Computed values

With r2SCAN+D3(BJ), we obtain for C$_{8}$H$_{9}$NSe (P-1) (1 GPa) a volume of 9.5 Å3/atom. With PBEsol, we obtain for Hg3Zn3SSe5 (P3m1) a volume of 25.1 Å3/atom. With HSE12, we obtain for MgPb$_{4}$S$_{3}$Se$_{2}$ (R3m) a calculated electronic band gap of 1.31 eV. With PBEsol, we obtain for Y2Fe2In (Cmmm) (+1.6% biaxial strain in the (010) plane, other dimensions held) a D(E) averaged from about 0.2 eV below to about 0.2 eV above E$_{F}$ of 0.944 states/eV per atom, a strain energy of 6.395 meV atom⁻¹ and a mean biaxial stress (tension positive) of 3.115 GPa. Calculations on L12 TiPt$_{3}$ (Pm-3m) (uniaxial strain ∥ [110]: -3%) with MEAM (force field) yield a strain energy of 11.41 meV atom⁻¹ and a longitudinal stress in uniaxial tension (+) or compression (−) of -8.365 GPa. Calculations on CrBi$_{3}$Se$_{6}$S$_{2}$ (C2/m) (cell parameters taken from CrSb$_{3}$Se$_{6}$S$_{2}$) with r2SCAN+rVV10 yield a D(E) averaged from about 0.4 eV below to about 0.4 eV above E$_{F}$ of 0.465 states/eV per atom, a DOS spin polarization near E$_{F}$ of 11.44 % and a largest local magnetic moment (spin contribution) of 2.782 Bohr magnetons. With LDA, we obtain for AsSb2Se4 (R-3m) (on the lattice of AsSb2Te4) a calculated electronic band gap of 0.00 eV. Calculations on Ga$_{4}$Al$_{3}$InAs$_{6}$P$_{2}$ (Cm) with HSE06 yield a formation enthalpy of -0.52 eV/atom. With PBEsol, we obtain for La4RuZn3 (Pmm2) (remark: without LO-TO splitting) an ω$_{max}$(Γ) of 181 cm^-1. Calculations on Au$_{6}$ZnGa (Cmmm) with BEEF-vdW yield a calculated electronic band gap of 0.00 eV. With HSE06, we obtain for InBiSe$_{2}$ (Pm) a D(E) averaged from about 0.4 eV below to about 0.4 eV above E$_{F}$ of 0.322 states/eV per atom. Calculations on Ti$_{4}$CdC$_{2}$As (P-6m2) with PBEsol yield a D(E) averaged from about 0.2 eV below to about 0.2 eV above E$_{F}$ of 0.666 states/eV per atom.